Computed values

| compound | space group | case | functional | remark | substitutional energy [eV] |
|---|---|---|---|---|---|
| hafnium trialuminide | C2/m | Zr-for-Hf substitution, 1/8 substitution | PET-OMAD-S (machine-learned potential) | - | -0.38 |
| TiMoN<sub>2</sub> | P-3m1 | O-for-N substitution, 1/18 substitution | DFT (PBEsol) | - | -1.63 |
| MgZnO2 | Pmmm | Li substituting for Mg (site 1 of 2), 1 in 12 | PET-OMat-S (machine-learned potential) | - | 1.71 |
| ordered Ta<sub>0.6</sub>Nb<sub>0.4</sub> | C2/m | Hf-for-Ta substitution (site 2 of 2), 1/15 substitution | DFT-LDA | - | 0.27 |
| TiNb<sub>4</sub>AlC<sub>2</sub> | P-6m2 | Cd-for-Al substitution, 1/4 substitution | DFT (PBEsol) | doubtful: the cells may differ in a second way, such as a distortion that only some of them made, so their differences needn't come from the stated change | 1.08 |
| Ga<sub>4</sub>N<sub>3</sub>P | P3m1 | Zn-for-Ga substitution (site 2 of 4), 1/16 substitution | PET-OMat-S (machine-learned potential) | - | 0.31 |
| cubic perovskite strontium titanium trioxide | - | Ga-for-Ti substitution, 1/8 substitution | r²SCAN+D3(BJ)-ATM | - | 6.08 |
| Cu<sub>2</sub>InAlO<sub>4</sub> | R-3m | Ge-for-Al substitution, 1/4 substitution | MACE-MPA-0 (machine-learned potential) | - | 3.84 |
| rh-diindium trioxide | - | Si-for-In substitution, 1/12 substitution | PBE+D3(BJ) | doubtful: it includes the strain energy of another functional's geometry | -1.37 |
| In<sub>3</sub>GaGeTe<sub>5</sub> | C2 | As-for-Te substitution (site 5 of 5), 1/15 substitution | r2SCAN meta-GGA | - | 0.43 |
| w-BN | P63mc | C substituting for N, 1 in 24 | revPBE | doubtful: it includes the strain energy of another functional's geometry | 4.50 |
| Au4In7Sn | P-43m | Hg substituting for In (site 1 of 3), 1 in 14 | DFT (PBE) | doubtful | 0.38 |
| HfSnSi<sub>2</sub>O<sub>8</sub> | I-4m2 | Bi-for-Si substitution (site 2 of 2), 1/6 substitution | DFT (PBEsol) | doubtful | 8.82 |
| germanium | P4<sub>3</sub>2<sub>1</sub>2 | substitutional Sb impurity (site 1 of 2), 1/24 substitution | PET-OMAD-S (machine-learned potential) | - | 0.35 |
| copper chromium disulfide | R3m | Te-for-S substitution (4-fold site), 1/14 substitution | PET-OMat-S (machine-learned potential) | - | 1.41 |
| ReMoO<sub>6</sub> | P4mm | Nb-for-Mo substitution, 1/4 substitution | DFT (PBEsol) | doubtful | -1.55 |